4H-silicon carbide (P6_3mc), Si_{C}–H_{i} center, on the hexagonal site of C, net spin 1 μB at charge 0 and 0 μB at charge -1, in a metastable form at charge -1 by r2SCAN + one-dimensional multiphonon theory with HSE06 coupling (remark: one charge is never the lowest (negative U); such values missed their lab check badly, and real capture can be far faster) => σn(T = 300 K) for direct multiphonon capture of an electron at a defect of charge 0 2.8e-15 cm²
bond scission in HCOOH* to give HCO* and OH* on Mo(110) with a pre-existing CO adlayer of density 10.7 nm⁻², 1.12 nm² cell by harmonic transition-state theory on rev-vdW-DF2 (remark: this method missed its lab check on clean surfaces' barriers; the barrier may be too high, as the path starts above the reactants' lowest state) => log₁₀ of the forward rate constant kf (s⁻¹) at 200 °C 5.2, log₁₀ of the forward rate constant kf (s⁻¹) at 300 °C 6.6, log₁₀ of the forward rate constant kf (s⁻¹) at 400 °C 7.5, log10 of the reverse reaction rate per site in s⁻¹ at unit coverages and 300 °C -3.0
uncovered (110) surface of SnO2 in the rutile structure, ligand transfer O* + NbCl5 → O-NbCl4* + Cl*, which hands Cl to a top Sn atom (originally bonded to 5 O), 1.29 nm² cell by RPBE//r2SCAN+rVV10 (remark: not checked against measurements; sensitive to the slab's thickness) => energy of reaction, separated reactants to product -1.07 eV
TiN(111)–monoclinic HfO2(001)–TiN(111) sandwich structure, Ti atom (bonded to 3 N at 2.01 to 2.10 Å and 2 O at 2.02 to 2.19 Å; 2.0 Å from the defect's centre; in the electrode's outer plane) at an O vacancy (0.9 Å outside the electrode's outer plane) in a stack by LAK ΔSCF on r2SCAN geometries (remark: atoms' shifts narrowly missed their lab check; one small model of the interface) => defect-induced shift in the Ti 2p binding energy of the same atom -0.32 eV
N diffusion along the Σ7 (321)[-111] symmetric tilt grain boundary in fcc Ir by r²SCAN (remark: this method missed its lab check) => Em of interstitial N along [-111] 1.05 eV, Em of interstitial N along [1-45] 1.26 eV
HfO2 (Pca21), Sr on Hf's site next to Y on Hf's site, charge 0, spin 1/2, about C1 symmetry, nucleus: Y with 8 O at 2.10 to 2.53 Å, part of the defect, 4.34 Å from the atom with the most spin by DD-PBE0 on HSE06 geometries (remark: a lower, rearranged state exists; the electron may be partly the host's own) => N↑ − N↓ in the atom's Voronoi cell 0.001 electrons
gaseous SnCl4(thf), name: tetrachloro(tetrahydrofuran)tin by G0W0@ωB97X-D3(BJ)//ωB97X-D3(BJ) (remark: not checked against measurements) => binding energy of occupied level 20, counted from the highest, with levels of like energy grouped 24.7 eV, binding energy of occupied level 21, counted from the highest, with levels of like energy grouped 24.9 eV, binding energy of occupied level 22, counted from the highest, with levels of like energy grouped 25.6 eV, binding energy of occupied level 23, counted from the highest, with levels of like energy grouped 25.9 eV, binding energy of occupied level 24, counted from the highest, with levels of like energy grouped 33.0 eV
α-SiO2 (cristobalite) (101) with 4.9 surface Si-CH3 moieties per nm², etch step (*O)3Si(CH3) + HF(g) + HF(g) → (*O)2SiF(CH3) + *OH + HF(g) (HF breaking the Si-O back bond, with a second HF as the proton's relay), 1.63 nm² cell by r2SCAN+rVV10 (remark: the saddle covers only a later part of the step) => computed gap between the highest occupied and lowest unoccupied levels of the thin slab at the TS, including surface states 6.58 eV